Calculated properties

wurtzite gallium mononitride in P6₃mc, No. 186, H–Si complex (Hᵢ–Si(Ga))
functional: DFT (r2SCAN)
transition level above valence band (+2/0): 1.71 eV

rock-salt zirconium(III) nitride, migration of the Ni(Zr)–V(Zr) pair
functional: DFT (r2SCAN)
migration barrier (in all three dimensions): 2.63 eV
top of the highest hop in which the guest moves: 2.63 eV